Computed values

## CoNiCu$_2$ (P4mm, No. 99), -3.6% equibiaxial strain in (001)
LDA results
length of lattice vector a: 2.359 Å
unit cell dimension c: 7.316 Å
density: 9.979 g/cm³
mean nearest-neighbour distance: 2.359 Å
min. Cu–1NN distance: 2.359 Å
d$_{max}$ from Cu to its first coordination shell: 2.520 Å